Simulation summary

[PET-OMAD-S (machine-learned potential)] Al₂Cu (#141): energy per atom referenced to the I4/mcm structure = 69.13 meV/atom
[vdW-DF-cx] InAlTe2 (Pnma) (remark: doubtful: it includes the strain energy of another functional's geometry): energy per atom referenced to the I4/mcm structure = 86.71 meV/atom
[r²SCAN-L] Ca2Ag (I4/mmm) (remark: doubtful: it includes the strain energy of another functional's geometry): energy per atom referenced to the I4/mcm structure = 21.80 meV/atom
[RPA@r²SCAN] Zr2Si (P63/mmc): energy per atom referenced to the I4/mcm structure = 200.4 meV/atom
[GFN1-xTB (tight binding)] cobalt disilicide (#191): energy per atom referenced to the I4/mcm structure = 269.4 meV/atom